Computed values

Y4Sn2N [I4/mmm], on the lattice of Y4Ge2N
functional: PBEsol
D(E) averaged from about 0.2 eV below to about 0.2 eV above EF: 0.679 states/eV per atom

Nb2C (niobium hemicarbide) [No. 58]
functional: MS1
D(E) averaged from about 0.2 eV below to about 0.2 eV above EF: 0.412 states/eV per atom
total-energy difference E − E_P-3m1: -11.47 meV atom⁻¹

CsCl-type PdAl, +1.2% biaxial strain parallel to (001)
functional: SG4
D(E) averaged from about 0.2 eV below to about 0.2 eV above EF: 0.321 states/eV per atom
average vF: 10.29 10⁵ m/s

In3PSb2 [No. 156]
functional: LAK
D(E) averaged from about 0.2 eV below to about 0.2 eV above EF: 0.026 states/eV per atom

B1 titanium(IV) carbide, +1% strain applied along the [110] axis
functional: WC
D(E) averaged from about 0.2 eV below to about 0.2 eV above EF: 0.153 states/eV per atom
average vF: 5.510 10⁵ m/s

ScTiSnN [No. 164]
functional: PBEsol
D(E) averaged from about 0.2 eV below to about 0.2 eV above EF: 0.474 states/eV per atom
modulus of rigidity (Hill average): 86.45 GPa
Young's modulus (Voigt–Reuss–Hill average): 213.1 GPa
C11: 249.2 GPa
C12: 81.89 GPa
C13: 69.21 GPa

NaAlSi [No. 187]
functional: AM05
D(E) averaged from about 0.2 eV below to about 0.2 eV above EF: 0.247 states/eV per atom
average vF: 5.333 10⁵ m/s

Hf5Cd [No. 123], +2% strain along [100], no Poisson relaxation
functional: TM
D(E) averaged from about 0.2 eV below to about 0.2 eV above EF: 1.146 states/eV per atom
energy difference ΔE with respect to the unstrained lattice: 4.598 meV atom⁻¹
σ_uniaxial (tensile > 0): 3.517 GPa